{"formula": "a-Al2O3 (7.2 F/nm²)", "case": "surface Al atom (bonded to 4 O and F, and to O of the adsorbate; 1.9 Å below the adsorbate-free surface's top heavy atom) beside intact adsorbed N2O, surface coverage 0.90 nm⁻²", "xc": "r2SCAN on r2SCAN+rVV10 geometries", "remark": "one small patch, and a learned potential made the glass; the surface is metastable, as it has a lower form", "Bader atomic charge q(Al) in the electronic ground state [e]": 2.52, "Bader charge on Al in the core-hole state, including the charge of the hole [e]": 2.98}
{"formula": "AlN", "case": "germanium–vacancy defect pair (Ge_Al–V_N), charge 0, atom: Al with 3 N at 1.89 to 1.91 Å, 1.8 Å from the defect", "xc": "r²SCAN", "remark": "the vacancy's electrons may be shared out unevenly", "ground-state q_Bader(Al) [e]": 1.85, "Bader charge difference Δq of Al (defective minus pristine crystal) [e]": -0.56}
{"formula": "bare (110) face of RuAl", "case": "surface Al atom (bonded to 6 Ru and 4 Al, and to Ru of the adsorbate; level with the adsorbate-free surface's top heavy atom; one of 2 alike) beside reacted RuCp2 (split into C10H9Ru (on Al and Ru) and H (on Ru)), surface coverage 1.00 nm⁻²", "xc": "r2SCAN on r2SCAN+rVV10 geometries", "remark": "other products may be lower", "Bader atomic charge q(Al) in the electronic ground state [e]": 1.91, "Bader charge on Al in the core-hole state, including the charge of the hole [e]": 0.46, "spread of the Al 2p3/2 initial-state shifts across like atoms (highest minus lowest) [eV]": 0.20}
{"formula": "bare (110) face of NiAl", "case": "surface Al atom (bonded to 6 Ni and 2 Al, and to O of the adsorbate; 0.2 Å above the adsorbate-free surface's top heavy atom) beside intact adsorbed EtCOOH, surface coverage 1.08 nm⁻²", "xc": "r2SCAN on r2SCAN+rVV10 geometries", "Bader atomic charge q(Al) in the electronic ground state [e]": 1.79, "Bader charge on Al in the core-hole state, including the charge of the hole [e]": 0.41}
{"formula": "bare TiN(100)", "case": "Al atom (bonded to O and 2 C, and to N of the surface) of intact adsorbed AlMe2(OiPr), coverage 0.86 per nm²", "xc": "r2SCAN on r2SCAN+rVV10 geometries", "remark": "the hole is probably overscreened in this small cell", "Bader charge on Al in the core-hole state, including the charge of the hole [e]": 2.51, "number of electrons gained by the adsorbate on core-hole formation from Bader analysis, which overestimates the charge transfer": 0.48}
{"formula": "α-quartz SiO2", "sg": "P3221", "case": "Al on Si's site next to Mg on Si's site, charge -1, atom: Al with 4 O at 1.69 to 1.88 Å, part of the defect", "xc": "r²SCAN", "ground-state q_Bader(Al) [e]": 2.49}